Calculated properties

FeMoPBi [P3m1], +3.38% shear deformation between [0001] and [1-100] | LDA | Fermi-level density of states 0.653 states/eV per atom | Fermi-surface average of v_F 2.359 10⁵ m/s | maximum local spin moment 0.000 Bohr magnetons
lead ruthenium oxide PbRuO3 [Pm-3m] | r2SCAN | Fermi-level density of states 0.262 states/eV per atom | near-E_F spin polarization -54.93 % | VRH shear modulus G 84.35 GPa | Hill Young's modulus E_H 220.0 GPa | elastic stiffness constant C11 340.8 GPa | elastic stiffness constant C12 110.0 GPa
CdCu3O4 [Pm], at 15 GPa | PW91+U | Fermi-level density of states 0.831 states/eV per atom
Sn2CGe [R3m] | LDA | Fermi-level density of states 0.165 states/eV per atom | Fermi-surface average of v_F 6.384 10⁵ m/s
Ba2TiRuO6 [Fm-3m], started as I4/m | r2SCAN | Fermi-level density of states 0.227 states/eV per atom | E − E(Fm-3m) 0.00 meV/atom
zirconium lead sulfide ZrPbS [P4/nmm], biaxially strained by -1.5% in the (001) plane | PBEsol | Fermi-level density of states 0.402 states/eV per atom | strain-induced change in total energy 7.195 meV/atom | mean in-plane stress (negative in compression) -3.656 GPa
tungsten vanadium sulfide WVS4 [Cmmm] | revTPSS | Fermi-level density of states 0.756 states/eV per atom | near-E_F spin polarization 3.30 % | maximum local spin moment 0.695 Bohr magnetons
Ge2Ga2Te5 [P-3m1], at 1 GPa | r2SCAN | Fermi-level density of states 0.351 states/eV per atom
PtSeTe [P3m1] | LDA (VWN) | Fermi-level density of states 0.359 states/eV per atom
hexagonal magnesium diboride, [1-100] axis strained uniaxially by +3% | r2SCAN | Fermi-level density of states 0.220 states/eV per atom | Fermi-surface average of v_F 8.779 10⁵ m/s | strain-induced change in total energy 10.94 meV/atom | uniaxial stress (tension positive) 12.38 GPa
γ-TiCu | PBEsol | Fermi-level density of states 0.618 states/eV per atom | Fermi-surface average of v_F 3.931 10⁵ m/s | E − E(P-6m2) -243.3 meV/atom
TaTiCN [P3m1] | optB88-vdW | Fermi-level density of states 0.410 states/eV per atom
TlBPAs [R3m], -3% biaxial strain in the (11-20) plane, other dimensions held | PBEsol | Fermi-level density of states 0.136 states/eV per atom | strain-induced change in total energy 22.96 meV/atom | mean in-plane stress (negative in compression) -6.735 GPa
A15 Mo3Ge [Pm-3n], fixed Mo3Pt cell | PBEsol | Fermi-level density of states 0.430 states/eV per atom
InCuSe [Cmme] | PBE | Fermi-level density of states 0.194 states/eV per atom
Mn-Co-Ni compound MnCoNi6 [P4/mmm] | optB88-vdW | Fermi-level density of states 1.247 states/eV per atom | near-E_F spin polarization -61.45 % | maximum local spin moment 3.234 Bohr magnetons
hafnium niobium carbide Hf3NbC4 [Pm-3m] | LDA (remark: doubtful) | Fermi-level density of states 0.199 states/eV per atom
gadolinium gold gallium phosphide Gd2Au2GaP [P-6m2], P = 8 GPa | PBEsol | Fermi-level density of states 0.566 states/eV per atom | near-E_F spin polarization 17.83 % | maximum local spin moment 6.967 Bohr magnetons
CdAuSb [P4/nmm], at 2 GPa | LDA | Fermi-level density of states 0.263 states/eV per atom
δ′-Ti2N [I41/amd], +1.5% biaxial strain in the (001) plane | r2SCAN | Fermi-level density of states 0.460 states/eV per atom | strain-induced change in total energy 8.001 meV/atom | mean in-plane stress (negative in compression) 6.531 GPa
molybdenum mononitride [P63/mmc] | revPBE | Fermi-level density of states 0.388 states/eV per atom
InBP2 [R3m], at 4.5 GPa | PBEsol | Fermi-level density of states 0.191 states/eV per atom | Fermi-surface average of v_F 4.830 10⁵ m/s
WC-type TaC [P-6m2] | r2SCAN | Fermi-level density of states 0.799 states/eV per atom | Fermi-surface average of v_F 3.828 10⁵ m/s
NbSn2S3Se3 [P3m1], biaxially strained by -3% in the (0001) plane | r2SCAN+rVV10 | Fermi-level density of states 0.250 states/eV per atom